Computed values

1. hexagonal C3GaV4 (P6_3/mmc): LDA magnetic moment per atom 0.00 μB/atom
2. rhombohedral ordered Ba0.125Sr0.875ZrB2O6 (R-3): r2SCAN0 magnetic moment per atom 0.00 μB/atom
3. tetragonal GeTa2 (I4/mcm): r2SCAN magnetic moment per atom 0.00 μB/atom
4. NaCl-type BrLi: r2SCAN magnetic moment per atom 0.00 μB/atom
5. hexagonal FeTe2Zr6 (P-62m): r2SCAN (remark: the magnetic order is undecided) magnetic moment per atom 0.15 μB/atom
6. hexagonal Ba2Si3Zn6 (P-62m): r2SCAN magnetic moment per atom 0.00 μB/atom
7. NbMnPd6 (P4/mmm): r2SCAN magnetic moment per atom 0.00 μB/atom
8. orthorhombic Al2BaMg10 (Fmmm): r2SCAN magnetic moment per atom 0.00 μB/atom
9. hexagonal AgSbSr (P6_3/mmc): r2SCAN magnetic moment per atom 0.00 μB/atom
10. cubic AuTi6Zn (Fm-3m): r2SCAN (remark: the magnetic order is undecided) magnetic moment per atom 0.28 μB/atom
11. rhombohedral ordered SnTa0.5Nb0.5P3O12 (R3): r2SCANh magnetic moment per atom 0.00 μB/atom
12. orthorhombic PtSSn (Pca2_1): r2SCAN magnetic moment per atom 0.00 μB/atom
13. tetragonal Cu2La2Mg (P4/mbm): r2SCAN+rVV10 magnetic moment per atom 0.00 μB/atom
14. orthorhombic CoHf6N4 (Cmcm): r2SCAN magnetic moment per atom 0.00 μB/atom
15. orthorhombic Cu4La3Si4 (Immm): r2SCAN magnetic moment per atom 0.00 μB/atom
16. L12 GaPt3 (Pm-3m): r2SCAN magnetic moment per atom 0.00 μB/atom
17. triclinic Ca7Ni12O32W (P1): r2SCAN+U (remark: the magnetic order is undecided) magnetic moment per atom 0.08 μB/atom
18. Mg2Zn2Te3Se (C2): r2SCAN+rVV10 magnetic moment per atom 0.00 μB/atom
19. hexagonal Al2La (P6/mmm): r2SCAN magnetic moment per atom 0.00 μB/atom
20. triclinic Ca7CoF48Nb8 (P-1): r2SCAN (remark: the magnetic order is undecided) magnetic moment per atom 0.08 μB/atom
21. defect chalcopyrite Ga2MnS4: r2SCAN magnetic moment per atom 0.00 μB/atom
22. monoclinic C3O2Y8 (C2/m): LDA magnetic moment per atom 0.00 μB/atom
23. hexagonal BRh3Sb (P6_3/m): r2SCAN magnetic moment per atom 0.00 μB/atom
24. orthorhombic Al3Sb3Zr10 (Fmm2): r2SCAN magnetic moment per atom 0.00 μB/atom
25. rhombohedral F6RbSb (R-3): r2SCAN+rVV10 magnetic moment per atom 0.00 μB/atom
26. tetragonal Ba2HfS4 (I4/mmm): r2SCAN+rVV10 magnetic moment per atom 0.00 μB/atom
27. tetragonal O2Sr (I4/mmm): r2SCAN magnetic moment per atom 0.00 μB/atom
28. rhombohedral AlO3Sb (R3m): r2SCAN+rVV10 magnetic moment per atom 0.00 μB/atom
29. trigonal BrPrRh (P-3m1): r2SCAN+D4 (remark: 4f moments left out) magnetic moment per atom 0.00 μB/atom
30. cubic MgPm2Se4 (Fd-3m): r2SCAN+rVV10 (remark: 4f moments left out) magnetic moment per atom 0.00 μB/atom
31. rhombohedral BS2Tl (R-3m): r2SCAN+rVV10 magnetic moment per atom 0.00 μB/atom
32. MnTi15S32 (Cm): r2SCAN (remark: the magnetic order is undecided) magnetic moment per atom 0.06 μB/atom